{"compound": "dissociation of adsorbed SiH3I into adsorbed SiH2I and an adsorbed H atom on Si-terminated IrSi(011) (axes b < a < c)", "method": "optB88-vdW//rev-vdW-DF2", "remark": "not checked against measurements", "ΔE_r (each adsorbed species calculated separately) [eV]": -1.48}
{"compound": "gaseous AlCl3(AsH3)", "system": "name: (arsine)trichloroaluminium", "method": "ωB97M-V//ωB97X-D3(BJ)", "remark": "DFT may falsely share the charge between the ion's pieces", "E⁺(R_cation) − E⁺(R_neutral) for a cation made of weakly interacting fragments [eV]": -1.21}